Simulation summary

Formula, Symmetry, Case, Method, Holes' deformation potential [eV]
KTlBr4, Pnna, -, "strained cells' levels (r2SCAN, without spin-orbit coupling)", 1.0
orthorhombic CsPN2, "Cmce, no. 64", "temperature: 600, bands: hse06, carriers: holes, doping: 19", "strained cells' levels (r2SCAN, without spin-orbit coupling)", 1.5
Ca3Si2P4, P21/c, -, "strained cells' levels (r2SCAN, without spin-orbit coupling)", 1.7
rhombohedral TiNb3O6, "R-3, no. 148", -, "strained cells' levels (r2SCAN, without spin-orbit coupling)", 1.6
AgCd2InS4, Cm, -, "strained cells' levels (r2SCAN, without spin-orbit coupling)", 2.0
tetragonal Ag2BeGeSe4, "I-4, no. 82", -, "strained cells' levels (r2SCAN, without spin-orbit coupling)", 2.2
wurtzite-kesterite Ag2ZnSiS4, -, -, "strained cells' levels (r2SCAN, without spin-orbit coupling)", 2.0
trigonal MgHgSeS, "P3m1, no. 156", -, "strained cells' levels (r2SCAN, without spin-orbit coupling)", 1.2
trigonal In4Sb2S9, "P-3c1, no. 165", -, "strained cells' levels (r2SCAN, without spin-orbit coupling)", 3.0
monoclinic InSbSe, "Pm, no. 6", -, "strained cells' levels (r2SCAN, without spin-orbit coupling)", 1.3
monoclinic TaNbO4, "C2/m, no. 12", -, "strained cells' levels (r2SCAN, without spin-orbit coupling)", 2.5
tetragonal MgBeSi2As4, "I-4, no. 82", -, "strained cells' levels (r2SCAN, without spin-orbit coupling)", 1.8
SiSe, Cmc21, "temperature: 600, bands: hse06, carriers: holes, doping: 19", "strained cells' levels (r2SCAN, without spin-orbit coupling)", 1.6
Zn4SeS3, Pmm2, "temperature: 600, bands: hse06, carriers: holes, doping: 19", "strained cells' levels (r2SCAN, without spin-orbit coupling)", 2.3
chalcopyrite ZnSnP2, -, -, "strained cells' levels (r2SCAN, without spin-orbit coupling)", 1.9
Bi3ScSe6, P21/m, -, "strained cells' levels (r2SCAN, without spin-orbit coupling)", 1.4
Ga2AlN3, Cmc21, "temperature: 600, bands: hse06, carriers: holes, doping: 19", "strained cells' levels (r2SCAN, without spin-orbit coupling)", 2.4
triclinic TeSe3O, "P1, no. 1", -, "strained cells' levels (r2SCAN, without spin-orbit coupling)", 1.6
monoclinic Bi3AlS6, "P21/m, no. 11", "temperature: 600, bands: hse06, carriers: holes, doping: 19", "strained cells' levels (r2SCAN, without spin-orbit coupling)", 1.8
orthorhombic SrH2, -, -, "strained cells' levels (r2SCAN, without spin-orbit coupling)", 2.1
monoclinic Na2ZnPtO4, "P2/c, no. 13", "temperature: 600, bands: hse06, carriers: holes, doping: 19", "strained cells' levels (r2SCAN, without spin-orbit coupling)", 0.6
monoclinic Zn2Si2SbAs3, "C2, no. 5", -, "strained cells' levels (r2SCAN, without spin-orbit coupling)", 1.6
tetragonal Si2BP, "I-42d, no. 122", -, "strained cells' levels (r2SCAN, without spin-orbit coupling)", 3.1
Al2Se3, Cc, -, "strained cells' levels (r2SCAN, without spin-orbit coupling)", 1.3